At the PET-OMAD-S (machine-learned potential) level, Hg2SeTe (space group P3m1) shows a volume of 32 Å³/atom.
At the PET-OMAD-S (machine-learned potential) level, Mg1 Mo1 Pd6 (space group P4/mmm) shows a shear modulus (Hill average) of 79.85 GPa, a Young's modulus (Hill average) of 208.4 GPa, an elastic constant C11 of 259.4 GPa, an elastic constant C12 of 138.2 GPa, an elastic constant C13 of 142.0 GPa and an elastic constant C33 of 238.2 GPa.